Calculated properties

HISS predicts that CrMoAu$_{10}$ (C2/m, no. 12) has a density of states within about 0.4 eV of the Fermi energy of 0.271 states/eV per atom, a spin polarisation in the vicinity of the Fermi level of 11.45 % and a maximum site-projected spin moment of 4.290 Bohr magnetons.

DFT (r2SCAN) predicts that Li$_{3}$Zr$_{3}$PdPt$_{2}$Ga$_{3}$ (Imm2, no. 44) (remark: doubtful) has an ε$_{∞}$ (isotropic average) of 17.29 and a zero-frequency electronic refractive index (directional average) of 4.158.

DFT (r2SCAN) gives Mg$_{2}$V$_{4}$CN (P$\bar{3}$m1, no. 164) an electron-phonon resistivity at 300 K of 47.1 micro-ohm cm.

DFT-PBEsol gives CuGePTe (R3m, no. 160) an elastic stiffness constant C$_{13}$ of 47.72 GPa, an elastic stiffness constant C$_{33}$ of 120.3 GPa, an elastic stiffness constant C$_{44}$ of 28.40 GPa and a Poisson's ratio (Voigt–Reuss–Hill average) of 0.399.

DFT (r2SCAN) gives CoCu$_{2}$Sn$_{2}$ (P3m1, no. 156) (under 16 GPa pressure) (remark: without LO-TO splitting) a highest phonon wavenumber at q = 0 (without LO–TO splitting) of 276 cm⁻¹.

SevenNet-0 (machine-learned potential) gives Rb$_{2}$AuCuSe$_{2}$ (C2/m, no. 12) (-2% uniaxial strain parallel to [001]) an average volume per atom of 34.7 Å³/atom.

r2SCAN+D3(BJ) predicts that TiTe$_{3}$ (Cmcm, no. 63) has a density of states within about 0.2 eV of the Fermi energy of 0.302 states/eV per atom.

MS1 gives Ag2Al2TeSe3 (Pm) an average volume per atom of 26.6 Å³/atom.